β-ZnP2 [P21/c], interstitial H, in the growth that favours it most by r²SCAN with HSE06 band edges -> energy of defect formation with the Fermi level at the gap centre 1.75 eV
Ca₂BiO₂(AsO₄) [Cmc2₁], O self-interstitial, defect formation energy minimized over growth conditions by r²SCAN with HSE06 band edges (remark: further charges may be stable) -> energy of defect formation with the Fermi level at the gap centre 1.20 eV